| formula | case | method | remark | decadic logarithm of the reactive sticking coefficient at 300 °C in the absence of blocking by the layer |
|---|---|---|---|---|
| reaction Mo(CH2CHCH2)Cp(CO)2* → Mo(CH2CHCH2)Cp(CO)* + CO* on Mo(110) precovered with 2.9 CH2CHCH2 per nm² | 1.75 nm² of surface per periodic cell | harmonic transition-state theory on optB88-vdW//rev-vdW-DF2 | the same calculation in rev-vdW-DF2 missed its lab check on clean surfaces' barriers; the layer rearranges into a higher form than its reference, and a lower one may exist; the search may have missed a lower arrangement of the layer; only an estimate, as no saddle converged; may be too fast, as any rise to the separated fragments isn't counted | 0.0 |
| H abstraction from BH3* forming BH2* and H* on Ru(0001) functionalized with 2.5 acac per nm² | 1.59 nm² cell, acac: acetylacetonate | harmonic transition-state theory on optB88-vdW//rev-vdW-DF2 | the same calculation in rev-vdW-DF2 missed its lab check on clean surfaces' barriers; any barrier to entering the layer is left out | 0.0 |
| the reaction Rh(acac)3* → Rh(CH3C(O)CHC(CH2)O)(acac)2* + H* on Rh(111) precovered with 2.5 CH3 per nm² | 1.57 nm² cell, acac: acetylacetonate | harmonic transition-state theory on r2SCAN+rVV10//rev-vdW-DF2 | the same calculation in rev-vdW-DF2 missed its lab check on clean surfaces' barriers; the search may have missed a lower arrangement of the layer; any barrier to entering the layer is left out; the slab's lower magnetic state isn't used; may be too fast, as any rise to the separated fragments isn't counted | 0.0 |